First-principles data

Ag2Ti4O9 (C2/m) | GW (G0W0 from r2SCAN) | calculated band-gap energy: 3.5 eV
C8H34Al2N6O16P4 (P-1, no. 2) | hybrid DFT (HSE06) | calculated band-gap energy: 7.2 eV